Simulation summary

## MgCdZnO<sub>3</sub> (P3m1)
SevenNet-0 (machine-learned potential) results
G<sub>VRH</sub>: 51.74 GPa
polycrystalline Young's modulus (Hill): 139.9 GPa
elastic stiffness c11: 237.6 GPa
elastic stiffness c12: 126.9 GPa
elastic stiffness c13: 107.7 GPa
elastic stiffness c33: 259.2 GPa